Computed values

compound	symmetry	system	method	remark	result
ZnCrNiO4	Imma	F substituting for O (next to 1 Cr, 2 Ni and 1 Zn), 1 in 16	HSE	doubtful: the cell isn't fully relaxed	ΔE_sub -1.7 eV
Ti2Ta2Co	I4/mmm	-	optB86b-vdW	doubtful: the average over energy may be far from the value at the Fermi level itself, and can even change the other way	DOS within ~0.4 eV of EF 1.157 states/eV per atom
BaCoF6	R-3m	-	MS0	-	net spin moment 0.5 μB/atom
Ca2SbAt	R-3m	Br substituting for At, 1 in 7	GGA-PBEsol	-	ΔE_sub -0.6 eV
RbHgTlCl6(11-20)	P312	t_film = 3.4 Å	GGA-PBEsol	-	E_surf 0.1 J m-2
Ag2PO4	Fddd	sulfur on the phosphorus site (S(P)), 1 out of 6	GGA-PBEsol	-	ΔE_sub 2.4 eV
Y9Al3N2	P-3m1	neutral N interstitial, 28-atom cell	HSE	-	DOS within ~0.4 eV of EF 0.474 states/eV per atom
B1 CrN	-	-	HSE03	not the ground state	net spin moment 1.5 μB/atom
ordered Hf0.5Ti0.5Se1.5Te0.5	P2_1/m	neutral interstitial selenium (Se(i)), vs. pure elements, 24 atoms/cell	PET-OMat-S (machine-learned potential)	doubtful: it includes the strain energy of another functional's geometry	defect formation energy 1.5 eV
TiCo2Pt	P4/mmm	gold on the platinum site (Au(Pt)), 12.5% Au doping	r²SCAN	doubtful: the cells may be in different spin or electronic states, so their differences needn't come from the stated change	change in average atomic volume 3.987 %
YSc2N	R-3m	neutral yttrium vacancy defect (Vac(Y)), 36 atoms/cell	vdW-DF3-opt2	-	DOS within ~0.4 eV of EF 0.988 states/eV per atom
Zr2AuC(100)	Cmcm	t_film = 8.1 Å	r²SCAN	-	E_surf 2.2 J m-2
Ba2CuGe3	Fmmm	-	HSE12	-	DOS within ~0.4 eV of EF 0.173 states/eV per atom
LiMnIrO6(11-20)	P312	t_film = 10.0 Å	HSE	doubtful: it includes the strain energy of another functional's geometry	E_surf -0.1 J m-2
La2AuGe(110)	P4/mmm	t_film = 7.7 Å	GGA-PBEsol	-	computed energy band gap 0.0 eV
cubic Hf3N4	-	manganese on the hafnium site (Mn(Hf)), 8.33% Mn doping	GGA-PBEsol	doubtful: the moment doesn't fit the electron count, so bands are partly filled on this k-mesh	computed ε(lowest unoccupied) − ε(highest occupied) 0.000 eV
La2RuAgC	P4/mmm	magnesium on the silver site (Mg(Ag)), 1 out of 6	HSE	-	DOS within ~0.4 eV of EF 0.403 states/eV per atom
HfNb2IrO8	Cmmm	neutral hafnium on the niobium site (Hf(Nb)), 24 atoms/cell	GGA-PBEsol	-	DOS within ~0.4 eV of EF 0.123 states/eV per atom
Mg3Pt3In2	P6_3/mcm	-	LDA	-	DOS within ~0.4 eV of EF 0.361 states/eV per atom
LaYPS	R3m	chlorine on the sulfur site (Cl(S)), 1 out of 7	HISS	-	DOS within ~0.4 eV of EF 0.296 states/eV per atom
Zn3Al4Ga	R-3m	-	HISS	doubtful: the cell and its end members may not have kept one structure	energy of mixing ΔE_mix (reference states: Zn3Ga5 and Zn3Al5, both in space group R-3m) -1.811 meV/atom
La2PtSe(11-20)	P6_3/mmc	t_film = 10.3 Å	vdW-DF2	-	electron work function 3.4 eV
1T-NbSe2	-	rhenium on the niobium site (Re(Nb)), 1 out of 9	BEEF-vdW	-	DOS within ~0.4 eV of EF 0.407 states/eV per atom
ordered Hf0.6Ti0.4Se1.6Te0.4	-	2D sheet	GGA-PBEsol	-	electron work function 5.1 eV
W2MoAl3N6	P3m1	indium on the molybdenum site (In(Mo)), 1 out of 4	r²SCAN+rVV10	doubtful: the cells may differ in a second way, such as a distortion that only some of them made, so their differences needn't come from the stated change	DOS within ~0.4 eV of EF 0.289 states/eV per atom; spin polarization near EF -7.00 %; net spin magnetisation per cell 3.688 μ_B; maximum spin magnetic moment on a single atom 0.407 μ_B
CoAuCu4Sn6(10-10)	P-3m1	t_film = 3.5 Å	HISS	-	computed energy band gap 0.0 eV
LaYMn4Si4	P4/mmm	zinc on the manganese site (Zn(Mn)), 1 out of 12	GGA-PBEsol	-	ΔE_sub 0.5 eV
CrGeO4	I41md	(110) surface, 8.8 Å film	r²SCAN	-	average nearest-neighbor distance ⟨dNN⟩ 1.826 Å; vertical distance between the film's topmost and bottommost nuclei 8.502 Å; minimum interatomic distance 1.747 Å
Ti9Ta2Pd16	Cm	two dopants in close proximity	EAM (force field)	-	binding energy Eb of the defect pair (negative for attraction) -0.153 eV
ZrCd3(111)	Pm-3m	t_film = 10.0 Å	LDA	doubtful	DOS within ~0.2 eV of EF 0.853 states/eV per atom
L12 Ni3Sn	Pm-3m	titanium on the nickel site (Ti(Ni)), 1 out of 24	GGA-PBEsol	-	DOS within ~0.4 eV of EF 0.664 states/eV per atom
La3Pt4Ga4	C2/m	-	r²SCAN	-	DOS within ~0.4 eV of EF 0.469 states/eV per atom